OFR2 run on Cu2ZnSiSe4 [I-42m] (remark: doubtful: it includes the strain energy of another functional's geometry) finished: formation energy = -0.4 eV/atom
MS2 run on Al3InN2P2 [P3m1] finished: formation energy = -0.5 eV/atom
DFT-r2SCAN run on Ti-Cu-Ag compound TiCu2Ag [P4mm] finished: formation energy = 0.1 eV/atom
DFT (LDA) run on CaAgO2 [C2/m] finished: formation energy = -1.9 eV/atom